DFT-PBEsol run on tetragonal CsFe2As2 (space group I4/mmm) finished: c13 = 34.89 GPa, c33 = 75.54 GPa, c44 = 35.26 GPa, maximum local spin moment = 0.906 Bohr magnetons, νH = 0.258, longitudinal wave velocity of the polycrystalline aggregate = 3.823 km/s
DFT-PBEsol run on cubic MoCoSi (space group F-43m) finished: cell volume per atom = 13.8 Å³ per atom
DFT-PBEsol run on orthorhombic ordered Cd0.25Hg0.75Te (space group Pmn21), -1.5% biaxial strain in the (001) plane finished: cell volume per atom = 33.9 Å³ per atom
DFT (r2SCAN) run on orthorhombic InBSbAs (space group Pmm2) finished: formation energy = 0.23 eV/atom
DFT-PBEsol run on tetragonal CoPtNi3Al5 (space group I4/mmm) finished: net spin moment = 0.01 μ_B/atom
DFT (r2SCAN) run on trigonal AgIrS2 (space group P-3m1) finished: formation energy = -0.30 eV/atom
SCAN run on tetragonal FeSbO4 (space group I41md), spins alternating (001) planes finished: calculated band gap = 1.06 eV
DFT-PBEsol run on Zr4Ru2NiGa (space group R-3m), +0.8% uniaxial strain along [0001] finished: D(E) averaged from about 0.2 eV below to about 0.2 eV above EF = 0.790 states/eV per atom, strain energy = 0.311 meV/atom, applied uniaxial stress (σ > 0 for tension) = 0.842 GPa
rMS-RPBEl run on tetragonal Nb2MoRu4Ag (space group P4/mmm), -3% biaxial strain in the (001) plane finished: D(E) averaged from about 0.2 eV below to about 0.2 eV above EF = 0.806 states/eV per atom, average in-plane stress (tensile positive) = -2.646 GPa
PET-OMat-S (machine-learned potential) run on orthorhombic Sn3SiC (space group Ima2) finished: cell volume per atom = 21.1 Å³ per atom
PET-OMAD-S (machine-learned potential) run on tetragonal TaRu2Al5 (space group I4/mmm), at 6 GPa finished: c44 = 104.7 GPa, νH = 0.262, longitudinal wave velocity of the polycrystalline aggregate = 6.329 km/s, speed of sound (shear waves, polycrystal) = 3.593 km/s, Debye temperature ΘD from the average sound velocity = 491.6 K
DFT (r2SCAN) run on cubic AgNaVF6 (space group F-43m) finished: maximum local spin moment = 1.019 Bohr magnetons